Calculated properties

crystal	case	method	remark	result
amorphous 2:1:1 indium-gallium-zinc oxide	O atom (bonded to 1 In, 1 Ga and 1 Zn; 3.24 Å from the defect) at an O vacancy (charge +2; the missing O was bonded to 1 In and 2 Ga; nearest metals Ga at 2.3 Å, In at 2.5 Å, Ga at 2.6 Å, In at 3.1 Å and In at 3.6 Å)	LAK on r2SCAN geometries	such values missed their lab check; a learned potential made the glass	quadrupole coupling C_Q of ¹⁷O 4.39 MHz
Ga$_{2}$O$_{3}$ with an amorphous structure	O atom (bonded to 3 Ga; 2.85 Å from the defect) at interstitial H (charge +1; as a hydroxyl; nearest metals Ga at 2.4 Å, Ga at 2.5 Å, Ga at 3.0 Å, Ga at 3.3 Å and Ga at 3.4 Å)	HSE06 on r2SCAN geometries	such values missed their lab check; a learned potential made the glass	quadrupole coupling C_Q of ¹⁷O 6.57 MHz
a-InGaZnO$_{4}$ cooled at a rate of 270 × 10¹² K/s	O atom (bonded to 1 In, 1 Ga and 2 Zn at 1.90 to 2.19 Å), quenched sample no. 1, free of defects	r2SCAN with semicore states	such values missed their lab check; a learned potential made the glass	quadrupole coupling C_Q of ¹⁷O 2.65 MHz
amorphous In-Zn oxide (In:Zn = 1:2)	O atom (bonded to 1 In and 2 Zn; 1.80 Å from the defect) at interstitial H (charge +1; as a hydroxyl; nearest metals Zn at 2.3 Å, In at 2.6 Å, In at 2.8 Å, In at 2.9 Å and Zn at 3.2 Å)	DFT-r2SCAN	such values missed their lab check; a learned potential made the glass	quadrupole coupling C_Q of ¹⁷O 4.11 MHz; field-gradient asymmetry η 0.43